* SiO2 on Si(110) (model 2), Si atom (bonded to 4 O at 1.60 to 1.63 Å; 4.6 Å into the amorphous SiO2 from the interface) in a stack: HSE06 ΔSCF (remark: atoms' shifts narrowly missed their lab check; one small model of the interface; the frozen core made Si's shifts 12% too large in test molecules; includes this model's interface dipole) Si 2p BE shift (reference: mean Si⁰ peak position inside the Si layer) 3.80 eV
* SiO2 film on (1-100)-oriented 4H-SiC, Si atom (bonded to 1 O at 1.66 Å and 3 C at 1.78 to 1.94 Å; 1.8 Å from the defect's centre; 0.1 Å into the 4H-SiC from the interface) at a C dangling bond (backed by three Si) (charge -1; 0.2 Å into the 4H-SiC from the interface) in a stack: r2SCAN ΔSCF on HSE06 geometries (remark: atoms' shifts narrowly missed their lab check; one small model of the interface; the frozen core made Si's shifts 12% too large in test molecules) Si 2p CLS vs. the mean BE inside defect-free 4H-SiC -0.36 eV
* Si, sulfur substitutional next to an antimony substitutional, charge +1, atom: Si with 1 S at 2.29 Å and 3 Si at 2.34 to 2.37 Å, 2.3 Å from the defect: PBEsol ΔSCF on r2SCAN geometries (remark: such values missed their lab check; one k-point can split like atoms by about 0.3 eV; the frozen core may make Si's shifts 10 to 20% too large) Si 2p core-electron binding energy shift (ΔCEBE) relative to the pristine lattice 1.02 eV